r2SCAN-D4//ωB97X-D3(BJ) run on gas-phase dissociative electron attachment e⁻ + BCl3(OMe2) → BCl2(OMe2)⁻ (as loosely held pieces) + Cl (remark: not checked against measurements) finished: thermochemical threshold energy at 0 K = 2.39 eV
r2SCAN run on 4H-silicon carbide, H_i-Cl_C pair, 4H polytype, charge -1, C1 but nearly Cs symmetry, local vibrational mode: the highest of 3, mainly a stretch of Si-H finished: harmonic wavenumber = 2186 cm-1, harmonic wavenumber (D in place of the defect's H) = 1565 cm-1
HSE06 on r2SCAN geometries run on gallium phosphide in P6_3mc, (0001) extrinsic stacking fault finished: step in an electron's potential energy across the fault (going towards the cation face) = -0.001 eV
RPBE//rev-vdW-DF2 run on reaction Rh(EtCp)(chd)* + H* → Rh(chd)* + EtCpH* on Rh(111), EtCpH: 1-ethylcyclopentadiene, chd: 1,3-cyclohexadiene (remark: the path may rise further; only an estimate, as no saddle converged) finished: activation barrier from the separately adsorbed reactants = 0.97 eV
r2SCAN run on Cl-for-Ni substitution at the coincidence-type interphase boundary between (110)-oriented NiAl and (0001)-oriented Ru, A = 0.93 nm² per solute, coincidence lattice of 8:15 surface meshes, azimuthal rotation 30°, Ru strained by -0.2% and -2.2% (remark: not checked against measurements; an idealized interface, with no sites tried inside the Ru) finished: segregation energy from a substitutional site in bulk NiAl (negative if bound) (most stable site) = -1.84 eV
LDA on r2SCAN geometries run on molybdenum phosphide in P-6m2, slip by 1/3[2-1-10] on the (01-11) plane (remark: not checked against measurements) finished: unstable stacking fault energy (also relaxed sideways) = 2085 mJ/m²
binary-encounter-Bethe (BEB) theory on Hartree-Fock orbitals with an ωB97M-V threshold run on gaseous Rh(C4H6), name: (butadiene)rhodium (remark: not checked against measurements; Hartree-Fock's electronic state may differ from DFT's) finished: electron-impact ionization rate coefficient (Maxwellian electrons, kT = 2 eV) = 1.2e-15 m³/s, electron-impact ionization rate coefficient (Maxwellian electrons, kT = 3 eV) = 6.2e-15 m³/s, electron-impact ionization rate coefficient (Maxwellian electrons, kT = 5 eV) = 2.9e-14 m³/s, electron-impact ionization rate coefficient (Maxwellian electrons, kT = 10 eV) = 1.3e-13 m³/s
B2GP-PLYP-D3(BJ)//ωB97X-D3(BJ) run on gaseous Mo(iPrCp)H⁻, sextet, anion of: hydrido(isopropylcyclopentadienyl)molybdenum (remark: a ground state's spin is unsure) finished: electronic energy of the doublet relative to the sextet = -0.04 eV, electronic energy of the quartet relative to the sextet = 0.21 eV
transition-state theory with Eckart tunneling on r2SCAN-D4//ωB97X-D3(BJ) run on the gas-phase reaction HfCp2Cl2 + HOSiH2OSiH2OH → Hf(OSiH2OSiH2OH)Cp2Cl + HCl, second reactant: a molecular model of a pair of neighbouring silanols; surface modeled: silica (remark: not checked against measurements; a proton relay through the neighboring OH wasn't searched, and can be far lower; a lower saddle may exist; overstated, as the saddle lies below the reactants) finished: log10 of the rate constant in cm³ molecule⁻¹ s⁻¹ (100 °C, high-pressure limit) = -15.9, log10 of the rate constant in cm³ molecule⁻¹ s⁻¹ (200 °C, high-pressure limit) = -16.2, log10 of the rate constant in cm³ molecule⁻¹ s⁻¹ (300 °C, high-pressure limit) = -16.4, log10 of the rate constant in cm³ molecule⁻¹ s⁻¹ (400 °C, high-pressure limit) = -16.6
r2SCAN+rVV10 run on clean W(110) surface, bis(acetylacetonato)dioxomolybdenum adsorbed on a full inhibitor layer of aniline (bound by aniline → C6H6N* + ½ H2; 2.0 per nm²), less one molecule per cell,, cell footprint 1.48 nm² (remark: not checked against measurements) finished: molecular adsorption energy (negative if bound) = -5.96 eV
HSE06 (relaxed in HSE06) + transition-state theory with r2SCAN prefactors run on oxygen vacancy in amorphous Ga–Zn–O (Ga:Zn = 1:5), sample-averaged (remark: a learned potential made the glass; not checked against measurements) finished: log10 of the defect's diffusivity in cm²/s (at 100 °C, Fermi level at the conduction band minimum, with trapping at charge 0) = -24.5, log10 of the defect's diffusivity in cm²/s (at 200 °C, Fermi level at the conduction band minimum, with trapping at charge 0) = -19.5, log10 of the defect's diffusivity in cm²/s (at 300 °C, Fermi level at the conduction band minimum, with trapping at charge 0) = -16.3, log10 of the defect's diffusivity in cm²/s (at 400 °C, Fermi level at the conduction band minimum, with trapping at charge 0) = -14.1
HSE06 on r2SCAN geometries run on In-Ga-Zn oxide (amorphous, 4:2:3 metal atomic ratio), In atom (bonded to 7 O at 2.15 to 2.40 Å), quenched sample no. 3, free of defects (remark: such values missed their lab check, which had only other elements; a learned potential made the glass) finished: quadrupole coupling C_Q of ¹¹⁵In = -127 MHz